First-principles data

Compound; Symmetry; System; Theory; Remark; Result
Li₈N₂Te; #109; F_{Te}; DD-RSH-CAM; -; "(+/0) donor level above the valence band 2.07 eV; (+/0) donor level below the conduction band 1.91 eV; (0/-) acceptor level above the valence band 2.69 eV; (0/-) acceptor level below the conduction band 1.29 eV"
NZP-type RbZr₂(PO₄)₃; -; V_{Zr}, under the most favorable growth conditions for the defect; r2SCAN with HSE06 band edges; -; "formation energy in the +3 charge state with the Fermi level at the valence band maximum 3.76 eV; formation energy in the 0 charge state with the Fermi level at the valence band maximum 8.41 eV; formation energy in the -1 charge state with the Fermi level at the valence band maximum 10.67 eV; formation energy in the -2 charge state with the Fermi level at the valence band maximum 12.78 eV; formation energy in the -3 charge state with the Fermi level at the valence band maximum 14.62 eV; formation energy in the -4 charge state with the Fermi level at the valence band maximum 18.20 eV"
Ca₃In₂Si₃O₁₂; #230; Co_{In}; r2SCAN with HSE06 band edges; further charges may be stable; "number of unpaired spins in charge state +1 1; number of unpaired spins in charge state -1 3"
P3-type NaVS₂; -; (101̄1) face, top layer S, then Na and V; r2SCAN meta-GGA; -; work function φ 4.3 eV
2H-MoS₂; #194; P_{Mo}; r2SCAN+rVV10 with HSE06 band edges; -; "(0/-) acceptor level above the valence band 0.47 eV; (0/-) acceptor level below the conduction band 1.00 eV"
CdBeTe₂ (cadmium beryllium telluride); #26; (1 0 0) face, top layer BeTe, then CdTe, from the bulk band edges; HSE06 hybrid DFT; -; ionisation energy 5.5 eV
ZrS3; P21/m; (001) surface, ending in 2 S over Zr; r2SCAN+rVV10; -; "cleavage energy E_cl 20.7 meV Å⁻²; direction-averaged surface stress (tensile positive) -0.1 N/m"
AgMg2GaS4; I-42m; (110) surface, ending in S over 2 Mg, from the bulk band edges; HSE06 hybrid DFT; -; ionisation energy 6.8 eV
hexagonal BN; -; interstitial vanadium diffusion, 2+ charge state, unpaired electrons: 3; RPA+ on r2SCAN's orbitals; this method missed its lab check; migration barrier in the (0 0 1) plane 1.42 eV
ordered Cd₀.₂Zn₀.₈Se; #119; Al_{Zn}, 4e position (0, 0, 0.39), grown under conditions most conducive to this defect; r2SCAN with HSE06 band edges; -; "formation energy in the +1 charge state with the Fermi level at the valence band maximum -1.41 eV; formation energy in the 0 charge state with the Fermi level at the valence band maximum 0.69 eV"
Ti2FePtSb2; I-42d; Te on Sb's site, in the growth that favours it most; r2SCAN with HSE06 band edges; further charges may be stable; "formation energy in the +1 charge state with the Fermi level at the valence band maximum -0.13 eV; formation energy in the 0 charge state with the Fermi level at the valence band maximum 1.46 eV"
CaO (calcium oxide); -; calcium diffusion via vacancies, ion charge: 2, path: the easiest; HSE06 on a learned potential's paths; -; migration barrier 1.97 eV
CuMgVO₄ (copper magnesium vanadium oxide); #63; Mo_{V}; r2SCAN with HSE06 band edges; further charges may be stable; "number of unpaired spins in charge state +1 0.00; number of unpaired spins in charge state 0 1"
Pb0.867Zn0.133Te; Fm-3m; random alloy; HSE06 hybrid DFT; -; computed band gap 1.3 eV
AgIn₃P₂Se₂; #115; Sr_{Ag}; r2SCAN+rVV10 with HSE06 band edges; -; "(+/0) donor level above the valence band 0.93 eV; (+/0) donor level below the conduction band 0.01 eV"
AgCuIn₂S₄ (silver copper indium sulfide); #121; self-trapped hole (STH); r2SCAN meta-GGA; no self-trapped carrier was found; trapping energy 0.00 eV